First-principles data

Calculations on tetragonal AlLu2O6Sc (P4/mmm, no. 123) with DFT-PBEsol yield an E_form of -3.15 eV atom⁻¹.